Simulation summary

Formula; Symmetry; Functional; Result
Ba7Sr8LaO16; R-3m; r2SCAN0; "density ρ 5.73 g/cm³; formation energy with respect to competing phases 49 meV per atom"
Hf15WO32; Cm, monoclinic; r2SCAN; "density ρ 11.75 g/cm³; formation energy with respect to competing phases 148 meV per atom; crystal binding energy relative to isolated atoms 7.60 eV atom⁻¹"
Mg3Au; P-3c1; r2SCAN; "density ρ 5.63 g/cm³; formation energy with respect to competing phases -37 meV per atom; crystal binding energy relative to isolated atoms 2.57 eV atom⁻¹; total density of states (TDOS) at E_F 0.28 per eV per atom"
Na3SbTe3; P213, cubic; r2SCAN+rVV10; "density ρ 4.40 g/cm³; formation energy with respect to competing phases 9 meV per atom; crystal binding energy relative to isolated atoms 2.73 eV atom⁻¹"
Cs8Cu16V7WSe32; P1; r2SCAN+rVV10; "density ρ 5.16 g/cm³; formation energy with respect to competing phases 10 meV per atom; crystal binding energy relative to isolated atoms 3.97 eV atom⁻¹"
Li4Ni3Sn(PO4)4; Pm, monoclinic; r2SCAN+U+rVV10; "density ρ 3.94 g/cm³; formation energy with respect to competing phases 60 meV per atom"
Sc3Ga; P63/mmc, hexagonal; r2SCAN; "density ρ 4.03 g/cm³; formation energy with respect to competing phases 27 meV per atom; crystal binding energy relative to isolated atoms 4.11 eV atom⁻¹; total density of states (TDOS) at E_F 0.72 per eV per atom"
Ag2AlBSe4; I-4, tetragonal; r2SCAN+rVV10; "density ρ 5.49 g/cm³; formation energy with respect to competing phases 33 meV per atom; crystal binding energy relative to isolated atoms 3.81 eV atom⁻¹"